DFT results

We ran DFT-PBE on a rhombohedral ordered Ga$_{0.6}$Al$_{0.4}$P$_{0.8}$As$_{0.2}$(11$\bar{2}$0) slab in R3m (slab thickness = 7.9 Å) and found that its surface formation energy is 0.7 J m-2.

We ran PBE+U on a (0001) slab of geikielite (MgO$_{3}$Ti) (slab thickness = 18.5 Å) (remark: doubtful: it includes the strain energy of another functional's geometry) and found that its surface formation energy is 1.1 J m-2.